Computed values

PBEsol on HSE06 geometries gives a vacancy of O in HfO2 (Pca21) (charge +1, spin 1/2, on the O site with 3 Hf at a mean 2.10 Å, about C1 symmetry, nucleus: Hf with 6 O at 2.01 to 2.22 Å, 3.95 Å from the atom with the most spin) (remark: hardly checked against measurements for such a metal; the electron may be partly the host's own; the orbital term is left out, and may be large; the isotropic part lacks core polarization) an isotropic hyperfine coupling constant of ¹⁷⁷Hf of 60.2 MHz and an axial part (A∥ − A_iso)/2 of the ¹⁷⁷Hf hyperfine tensor of 7.70 MHz.